DFT results

Within PET-MAD-S 1.6 (machine-learned potential), Mg$_2$AsTe$_2$ [#194] (under 6 GPa) (remark: doubtful: it relaxed to a cell whose proportions differ from the given one's by over 8%) is found to have a volume of 22.7 Å3/atom.